1. BaMgAsH [No. 156], (112̄0) facet, 4.5 Å thick layer: DFT (r2SCAN) electron affinity (EA) 1.94 eV
2. HBiSe₂O₆, neutral Se vacancy (site 1 of 2) in a sheet, calculated in a cell of 30 atoms: DFT (r2SCAN) (remark: doubtful) electron affinity (EA) 4.27 eV
3. bismuth selenobromide (BiSeBr) [No. 156], 2D form, 2 layers thick: TPSS (remark: doubtful) electron affinity (EA) 4.53 eV
4. YAlCO [No. 186], (112̄0) facet, 5.1 Å thick layer: BEEF-vdW electron affinity (EA) 3.00 eV
5. alpha-V2O5 [Pmmn], (100) surface, 5.3 Å film: r²SCAN+D3(BJ) electron affinity (EA) 5.84 eV; vs measured: V2O5 (Pmmn): electron affinity = 6.46 eV
6. Ga₂SeS, 2D form: sX-LDA electron affinity (EA) 3.98 eV
7. Sb₄Se₃Te₃, 2D form: DFT (LDA) (remark: doubtful) electron affinity (EA) 4.94 eV
8. LaSeCl [No. 62], (100) facet, 18.8 Å thick layer: r²SCAN+SOC electron affinity (EA) 4.43 eV